Calculated properties

a-InGaZnO4, O atom (bonded to 1 In, 1 Ga and 1 Zn; 2.76 Å from the defect) at an O vacancy holding two H (charge 0; as two H on metals; the missing O was bonded to 2 In and 1 Ga; nearest metals In at 2.0 Å, Ga at 2.0 Å, In at 2.9 Å, Ga at 3.6 Å and Ga at 3.9 Å) by DFT (r2SCAN) (remark: such values missed their lab check; a learned potential made the glass; includes a lasting rearrangement of the glass) => ¹⁷O quadrupolar coupling constant C_Q 5.00 MHz, η_Q 0.67